hybrid DFT (HSE06) predicts that Nd on Mo's site in MoS2 [P63/mmc] (remark: further charges may be stable; The perfect crystal gains by a distortion that a defect or a carrier set off in another calculation, so it is probably unstable at 0 K, and these numbers are for the undistorted form; 4f levels left out) has a (0/-) acceptor level above the valence band of 0.55 eV and a (0/-) acceptor level below the conduction band of 1.19 eV.